Simulation summary

[r²SCAN+rVV10] clean molybdenum (110) surface, reaction Hthd → C11H19O2* + H* (by C-H scission; Hthd = 2,2,6,6-tetramethyl-3,5-heptanedione (enol)), 1.54 nm² supercell: partial charge of the reacting Mo atom at the transition state from Bader analysis = 0.28 e, partial charge of the reacting C atom at the transition state from Bader analysis = -0.26 e, partial charge of the reacting H atom at the transition state from Bader analysis = -0.20 e